Calculated properties

a-Ga-Zn-O (cation ratio Ga:Zn = 1:5), O atom (neighbours Ga at 1.91 Å (which has 5 O), Zn at 1.93 Å (4 O), Zn at 2.05 Å (4 O), Zn at 2.08 Å (4 O); 2.76 Å from the defect) at interstitial H (charge -1; as H on metal; nearest metals Zn at 1.6 Å, Ga at 2.6 Å, Zn at 2.7 Å, Zn at 3.0 Å and Ga at 3.0 Å); LAK on r2SCAN geometries (remark: such values missed their lab check; a learned potential made the glass; usually not the lowest form at this charge; includes a lasting rearrangement of the glass; the sign means little, as η is near 1); quadrupole coupling C_Q of ¹⁷O: 2.13 MHz; field-gradient asymmetry η: 0.99
a-In-Zn-O (cation ratio In:Zn = 1:2), O atom (bonded to 1 In and 3 Zn at 1.92 to 2.10 Å), undefected host, quenched structure no. 5; r2SCAN with semicore states (remark: such values missed their lab check; a learned potential made the glass); quadrupole coupling C_Q of ¹⁷O: -2.65 MHz